Computed values

According to r2SCAN+rVV10, BiSe2 (C2/m) (at 300 K) has a κ-weighted median phonon group velocity for transport along the most conductive direction of 1.1 km s⁻¹ and a median relaxation time τ of the heat carriers in the direction of maximum thermal conductivity of 8.6 ps.

At the r2SCAN+U level, Y2FeO5 (Pnma) (at 300 K) shows a median vg of heat-carrying phonons along the direction of lowest κ of 3.2 km s⁻¹ and a median relaxation time τ of the heat carriers in the most thermally resistive direction of 17 ps.

According to r2SCAN+rVV10, 1T-SnSe2 (P-3m1) (at 300 K) has a κ-weighted median phonon group velocity for transport along the most conductive direction of 2.0 km s⁻¹ and a median relaxation time τ of the heat carriers in the direction of maximum thermal conductivity of 10 ps.

At the r2SCAN+rVV10 level, Bi2OS2 (C2/m) (at 300 K) shows a median vg of heat-carrying phonons along the direction of lowest κ of 0.93 km s⁻¹ and a median relaxation time τ of the heat carriers in the most thermally resistive direction of 17 ps.

At the r2SCAN meta-GGA level, orthorhombic calcium metatantalate (at 300 K) shows a median vg of heat-carrying phonons along the direction of lowest κ of 1.9 km s⁻¹ and a median relaxation time τ of the heat carriers in the most thermally resistive direction of 13 ps.

According to r2SCAN+U+rVV10, CoMn5O12 (C2/m) (at 600 K) has a κ-weighted median phonon group velocity for transport along the most conductive direction of 4.4 km s⁻¹ and a median relaxation time τ of the heat carriers in the direction of maximum thermal conductivity of 5.2 ps.

According to r2SCAN meta-GGA, LaCr4Se8 (R-3m) (at 600 K) has a κ-weighted median phonon group velocity for transport along the most conductive direction of 1.5 km s⁻¹ and a median relaxation time τ of the heat carriers in the direction of maximum thermal conductivity of 7.2 ps.

At the r2SCAN+rVV10 level, tellurium-I (at 300 K) shows a median vg of heat-carrying phonons along the direction of lowest κ of 0.99 km s⁻¹ and a median relaxation time τ of the heat carriers in the most thermally resistive direction of 11 ps.